{"compound": "In₂GaAs₂Sb", "space_group": "Imm2", "system": "(100) surface, film 6.5 angstroms in thickness", "method": "r²SCAN", "ionization potential (IP) [eV]": 5.10}
{"compound": "KCuS₂", "space_group": "Cmcm", "system": "(100) surface, film 10.8 angstroms in thickness", "method": "PBEsol+D3(BJ)", "ionization potential (IP) [eV]": 4.49}
{"compound": "Sc₂SeS₂", "system": "sheet", "method": "GGA-PBE", "remark": "doubtful", "ionization potential (IP) [eV]": 6.58}
{"compound": "YPbPSe", "space_group": "P4/mmm", "system": "(110) surface, 8.9 Å film", "method": "GGA-PBE", "ionization potential (IP) [eV]": 3.44}
{"compound": "SrMgSe₂", "space_group": "P4/mmm", "system": "(110) surface, film 14.8 angstroms in thickness", "method": "GGA-PBEsol", "ionization potential (IP) [eV]": 4.44}
{"compound": "strontium cerate (SrCeO₃)", "space_group": "P3m1", "system": "(112̄0) surface, film 3.9 angstroms in thickness", "method": "HSE06", "ionization potential (IP) [eV]": 5.41}
{"compound": "Al₂PAs", "space_group": "R3m", "system": "(112̄0) surface, film 5.9 angstroms in thickness", "method": "HSE06@PBE", "ionization potential (IP) [eV]": 5.87}
{"compound": "W₂Mo₂S₅Te₃", "space_group": "Cm", "system": "sheet, layer number N = 1", "method": "GGA-PBE", "remark": "doubtful", "ionization potential (IP) [eV]": 4.61}
{"compound": "Cd5HgS6", "space_group": "Cm", "system": "(010) surface, 18.9 Å film", "method": "r²SCAN", "ionization potential (IP) [eV]": 6.09}
{"compound": "vacancy-ordered double perovskite Cs2PtBr6", "space_group": "Fm-3m", "system": "(110) surface, 7.5 Å film", "method": "GGA-PBEsol", "ionization potential (IP) [eV]": 6.38}
{"compound": "GeBi₂Te₄", "space_group": "R3̄m", "system": "sheet, layer number N = 1", "method": "r²SCAN+rVV10", "ionization potential (IP) [eV]": 5.36}
{"compound": "SnGeS₂", "space_group": "Pmc2₁", "system": "sheet, layer number N = 1", "method": "LDA", "remark": "doubtful", "ionization potential (IP) [eV]": 4.78}
{"compound": "AgInI₄", "space_group": "P2/m", "system": "sheet, layer number N = 1", "method": "r²SCAN+rVV10", "ionization potential (IP) [eV]": 5.82}
{"compound": "wurtzite InN", "space_group": "P63mc", "system": "(11-20) surface, 7.1 Å film", "method": "GGA-PBEsol", "ionization potential (IP) [eV]": 5.40}
{"compound": "Al3PAs2", "space_group": "P3m1", "system": "(11-20) surface, 5.9 Å film", "method": "r²SCAN+D3(BJ)", "ionization potential (IP) [eV]": 5.64}
{"compound": "chromium tribromide (CrBr₃)", "system": "sheet", "method": "r²SCAN", "ionization potential (IP) [eV]": 6.85}
{"compound": "HfZr2S6", "space_group": "C2/m", "system": "sheet, 1 layer", "method": "optB86b-vdW", "ionization potential (IP) [eV]": 6.50}
{"compound": "Al₂GeSiO₇", "space_group": "Cm", "system": "(010) surface, film 7.8 angstroms in thickness", "method": "GGA-PBEsol", "ionization potential (IP) [eV]": 7.41}
{"compound": "BaCdSbF", "space_group": "P4/nmm", "system": "(100) surface, film 6.8 angstroms in thickness", "method": "GGA-PBEsol", "ionization potential (IP) [eV]": 3.24}
{"compound": "NaAgH₂F₄", "space_group": "C2/m", "system": "(010) surface, film 7.0 angstroms in thickness", "method": "GGA-PBEsol", "ionization potential (IP) [eV]": 5.90}
{"compound": "monoclinic GaAlO₃", "system": "(100) surface, film 5.8 angstroms in thickness", "method": "GGA-PBEsol", "ionization potential (IP) [eV]": 6.87}
{"compound": "GeSSe", "space_group": "P3m1", "system": "sheet, 3-layer slab", "method": "SCAN", "remark": "doubtful: the smearing may have much effect on the result", "ionization potential (IP) [eV]": 5.61}
{"compound": "beta-magnesium pyrophosphate", "system": "(110) surface, film 5.0 angstroms in thickness", "method": "GGA-PBEsol", "ionization potential (IP) [eV]": 7.32}
{"compound": "In₂SeS", "space_group": "P3̄m1", "system": "sheet, 2-layer slab", "method": "PBE+D3(BJ)", "ionization potential (IP) [eV]": 5.97}